Simulation summary

HgIn2Se4 (P-42m), temperature: 600, bands: hse06, carriers: holes, doping: 19 / strained cells' stresses (r²SCAN+rVV10) / AMSET input longitudinal modulus: 58 GPa